tetragonal HfO$_2$:Y,Nb (P42/nmc, 3.12% Y and 3.12% Nb relative to all cations), zero pressure, one Hf$_{30}$YNbO$_{64}$ SQS by PBEsol (remark: the same calculation in r2SCAN+rVV10 missed its lab check; functionals disagree widely) -> mean static relative permittivity at constant strain 77.7, minimum principal static dielectric constant (clamped, constant strain) 19.0, intermediate principal value of the clamped static dielectric tensor 100.8, greatest principal value of the static relative permittivity tensor at zero strain change 113.5
baddeleyite-type hafnia, carbon at the oxygen position (CO), O site, CN = 3 (Hf), d$_{avg}$ = 2.08 Å, M = 0 μB (q = +6), 1 μB (q = +5) by DD-r2SCAN (remark: it has rearranged away from the named sites; one charge is never the lowest (negative U); an unsure charge correction; such values missed their lab check) -> FWHM at 0 K of the luminescence from electron capture by a centre of charge +6 0.48 eV
β-silicon nitride, strontium at the silicon position (SrSi) by r2SCAN with HSE06 band edges + a polaron self-interaction correction -> zero-phonon line (ZPL) for electron capture at q = -1 3.14 eV, reorganisation energy λ for electron capture by a centre of charge -1 0.85 eV, mean energy of the phonons coupled to electron capture by a center of charge -1 100 meV, lower limit of the Huang-Rhys parameter for electron capture at q = -1 8.5, classical barrier height E$_b$ for radiationless electron capture at defect charge -1 1.56 eV, FWHM at room temperature of the luminescence from electron capture by a centre of charge -1 0.70 eV
free-standing (001) slab of polar orthorhombic (Pca21) HfO$_2$ with 6 cation layers, polar axis c, 1×2 cell, with 2 × (OH⁻ added on the positive face and H⁺ added on the negative face), doped with 1 Al for Hf and 1 interstitial H per 52 Å² cell, dopants in the outermost cation layer at the polarization's negative face by PBEsol on r2SCAN+rVV10 geometries (remark: the same calculation in r2SCAN+rVV10 missed its lab check) -> Al segregation energy with respect to the middle of the slab (negative values favor segregation) -1.447 eV per Al
a-Al$_2$O$_3$ slab with 7.2 surface OH per nm², MoCl5 adsorbed on a full inhibitor layer of benzenethiol (bound by PhSH + OH* → C6H5S* + H2O; 2.7 per nm²), less one molecule per cell,, A = 1.11 nm², P = 10 Pa by transition-state theory on r2SCAN+rVV10 (remark: not checked against measurements; one patch of a glass that a learned potential made; the slab has a lower form; with estimated vibrations) -> log10 θ$_{eq}$ of the intact molecule at 400 °C, neglecting reactions -3.4
bare TiN(100), Si atom (bonded to 3 H and N; one of 2 alike) of intact adsorbed trisilylamine, coverage 0.86 per nm² by r2SCAN on r2SCAN+rVV10 geometries (remark: at best metastable, as a reacted form is lower) -> ground-state partial charge on Si from Bader analysis 2.73 e, Si Bader charge (core-hole state, incl. hole charge) 1.85 e, adsorbate Bader electron gain in the core-hole state (overstates charge transfer) 0.67
amorphous In-Ga-Zn oxide (In:Ga:Zn = 1:1:4), Zn atom (bonded to 4 O; 2.73 Å from the defect) at interstitial H (charge +1; as a hydroxyl; nearest metals Zn at 2.4 Å, Ga at 2.5 Å, Zn at 2.7 Å, Zn at 2.7 Å and Zn at 2.7 Å) by HSE06 on r2SCAN geometries (remark: such values missed their lab check; a learned potential made the glass; includes a lasting rearrangement of the glass) -> C_Q (e²qQ/h) of ⁶⁷Zn 27.6 MHz
the gas-phase reaction GaMe2Cl → GaMe2 + Cl by CCSD(T)//PBE0-D3(BJ) (remark: not checked against measurements) -> bond dissociation enthalpy, ΔH_298 456.9 kJ mol⁻¹
gas-phase ion-pair formation e⁻ + Hf(SiH3)(OMe)3 → Hf(OMe)3⁺ + SiH3⁻ + e⁻ by PBE0-D3(BJ)//ωB97X-D3(BJ) (remark: not checked against measurements) -> thermodynamic energy threshold E$_{thr}$ at 0 K 7.50 eV
barium-doped ZrO$_2$, monoclinic P21/c polymorph, 3.12% cation-site substitution, 1.56% of O sites vacant as compensation, -3% biaxial strain relative to the polar phase's (001) plane, lowest-energy orientation for this phase, one Zr$_{31}$BaO$_{63}$ SQS cell by r2SCAN+rVV10 -> mean Z* of Ba 2.93 e, mean Z* of Zr 5.31 e, mean Z* of O -2.66 e
AlCl3 adsorbed on hydroxylated wurtzite ZnO(10-10), with 3.0 terminal OH, 3.0 bridging OH and 3.0 H2O per nm², coverage 0.75 per nm², intact by HSE06-D3//r2SCAN+rVV10 (remark: not checked against measurements; counts from the monomer, though the vapour can be largely dimers; a bond of the surface opens) -> ΔE$_{ads}$ (negative means binding) -2.74 eV
amorphous In-Ga-Zn oxide (In:Ga:Zn = 2:1:2), In atom (bonded to 5 O and 1 H; to 5 O without the defect; 2.44 Å from the defect) at interstitial H (charge -1; as H on metal; nearest metals Zn at 1.7 Å, In at 1.8 Å, In at 2.4 Å, In at 3.1 Å and Zn at 3.6 Å) by HSE06 on r2SCAN geometries (remark: such values missed their lab check, which had only other elements; a learned potential made the glass; usually not the lowest form at this charge) -> ¹¹⁵In C_Q -151 MHz
reaction Ti(cyclo[CCHCHCHCH])Cl3* → TiCl3* + cyclo[CCHCHCHCH]* on Si-terminated TiSi(210) (axes b < c < a) by rev-vdW-DF2 (remark: this method puts whole depositions too far uphill; a bond is so stretched that an adsorbate may be little more than its pieces) -> surface reaction energy ΔE, each adsorbate in its own cell -0.08 eV
one Y atom on a perfect, vacancy-free 1H-MoTe$_2$ ML sheet (freestanding) by rev-vdW-DF2 on r2SCAN+rVV10 geometries (remark: not checked against measurements; a trap on the path costs more to leave; assumes that the spin changes freely) -> penetration barrier through the sheet from the landing site 1.07 eV
reactant complex of the gas-phase abstraction Ru(C2H5)Cp(CO)2 + CH3 → Ru(CH3CH)Cp(CO)2 + CH4, spin doublet by PW6B95-D3(BJ)//ωB97X-D3(BJ) (remark: not checked against measurements) -> enthalpy minus the summed enthalpies of the isolated reactants, all at 298 K -2.6 kJ mol⁻¹
CCHCHCHC(C)CHC on Ru(0001) with 2.0 preadsorbed CN per nm², in-plane cell area 1.02 nm² by rev-vdW-DF2 (remark: this method missed its lab check on clean surfaces) -> formation energy (reference species: CH$_4$(g), H$_2$(g)) 7.48 eV, change in E$_{ads}$ with respect to the pristine surface (positive = less strongly bound) 0.13 eV
an SnS-type monolayer of GeS, relaxed from a polar start by r2SCAN+rVV10 (remark: not checked against measurements) -> shortest Ge–S bond length for 5-coordinate Ge 2.41 Å, max d(Ge-S) for CN(Ge) = 5 3.48 Å
Ti_Si in TiSi$_2$(111) (C54 phase, Si termination, depth 0.6 Å), lattice parameters a < b < c by r2SCAN+rVV10 on rescaled rev-vdW-DF2 geometries (remark: the same calculation in rev-vdW-DF2 missed its lab check on pure metals; the clean surface is partly reconstructed) -> E$_{sub}$ (Ti replacing Si, solid Ti and Si as references) 1.37 eV, ΔE$_{seg}$ (this site minus the equivalent site at 4.4 Å depth) 0.62 eV
Si at the coincidence interface of Ir(111) with Ti-terminated TiN(111), one solute atom per 1.02 nm², matched at 16:13 surface cells, rotated by 13.9°, TiN strained by 0.8% and 0.8% by RPBE (remark: the same calculation in r2SCAN missed its lab check; an idealized interface, with no sites tried inside the TiN; the conductor would break within itself first) -> effect of solute on work of separation, per solute atom, Rice-Wang (positive = cohesion-enhancing, negative = embrittling), TiN-side fracture surface carrying the solute 0.01 eV
TaNiAs in Pnma, structure optimized with r2SCAN, axes chosen so that c > a > b by HSE06 -> G/A (ballistic) across (111) 0.139 ×10¹⁵ S/m²
the gas-phase dissociative electron attachment e⁻ + SnMe3(OMe) → SnMe3⁻ + OCH3 by B2GP-PLYP-D3(BJ)//ωB97X-D3(BJ) (remark: not checked against measurements) -> thermodynamic energy threshold E$_{thr}$ at 0 K 1.97 eV
wurtzite AlN with Lu on 33.3% of the cation sites, (0001) film at 0% biaxial strain, one quasi-random Al32Lu16N48 cell by LDA (remark: not checked against measurements) -> a 3.290 Å, lattice parameter c 5.052 Å
decomposition of surface-bound SiBr$_3$CH$_3$ to surface-bound SiBr$_3$ and CH$_3$ on silicon-terminated tetragonal WSi$_2$(112) by RPBE//rev-vdW-DF2 (remark: the reactant is unbound in this method, so this means little) -> activation energy from the adsorbed reactant 1.59 eV
anatase (titanium dioxide), zinc at the titanium position (ZnTi), ground-state structure at each charge state q by r²SCAN (remark: not checked against measurements) -> min eig(P$_{ij}$), elastic dipole tensor, q = -2, E$_F$ − E$_{VBM}$ = 0 (positive for expansion) 2.4 eV, middle eigenvalue of the elastic dipole tensor, charge state -2, E$_F$ at the valence band maximum (positive for lattice expansion) 8.4 eV, maximum principal elastic dipole, charge -2, E$_F$ − E$_{VBM}$ = 0 (positive for expansion) 8.4 eV